DFT results

With PET-OMat-S (machine-learned potential), we obtain for NbNi<sub>8</sub>V<sub>3</sub> in Immm (remark: doubtful: the cell and its end members may not have kept one structure) an E<sub>mix</sub> (ref. NbNi<sub>2</sub> and VNi<sub>2</sub>, both I4/mmm) of 14.05 meV/atom. With rVV10, we obtain for NbNi<sub>4</sub>V in Cmmm (remark: doubtful: it includes the strain energy of another functional's geometry) an E<sub>mix</sub> (ref. NbNi<sub>2</sub> and VNi<sub>2</sub>, both I4/mmm) of 18.94 meV/atom. Calculations on Nb<sub>3</sub>Ni<sub>8</sub>V in Immm with PET-OMat-S (machine-learned potential) (remark: doubtful: the cell and its end members may not have kept one structure) yield an E<sub>mix</sub> (ref. NbNi<sub>2</sub> and VNi<sub>2</sub>, both I4/mmm) of 12.37 meV/atom.